When CaV3P4O14 (space group P2_1/c) is calculated with r2SCAN+U, the ΔHf is -2.6 eV per atom. When RhNiO4 (space group P2/m) is calculated with r2SCAN+U, the ΔHf is -0.9 eV per atom. We ran r²SCAN on Ga3Pd4La2Ca (space group P-4m2) and found that its ΔHf is -0.8 eV per atom. When Bi2Co (space group C2/m) is calculated with r2SCAN+rVV10, the ΔHf is 0.2 eV per atom. When ZnAuCa4 (space group P4/mmm) is calculated with r²SCAN, the ΔHf is -0.4 eV per atom. We ran r²SCAN on La4Pd12Al (space group Im-3m) and found that its ΔHf is -0.9 eV per atom. When AcLiOI2 (space group P4/nmm) is calculated with r2SCAN+rVV10, the ΔHf is -2.4 eV per atom. When Zn6IrNi5 (space group Cmmm) is calculated with r²SCAN, the ΔHf is -0.3 eV per atom. We ran r²SCAN on GaCuYCa (space group F-43m) and found that its ΔHf is -0.4 eV per atom. When WSc2H6 (space group Fm-3m) is calculated with r²SCAN, the ΔHf is -0.5 eV per atom. When La3Ni7Ge4 (space group C2/m) is calculated with r²SCAN, the ΔHf is -0.5 eV per atom. When IrRuCaSi2 (space group I-4m2) is calculated with r²SCAN, the ΔHf is -0.9 eV per atom. We ran r2SCAN+rVV10 on SnKSb (space group P6_3mc) and found that its ΔHf is -0.4 eV per atom. When C12H24CoN18O10 (space group P-1) is calculated with r2SCAN+rVV10, the ΔHf is -0.4 eV per atom. We ran r²SCAN on AuMg4Sc5 (space group P4/mmm) and found that its ΔHf is -0.2 eV per atom. When K4AgAuP2 (space group C2/m) is calculated with r2SCAN+rVV10, the ΔHf is -0.5 eV per atom.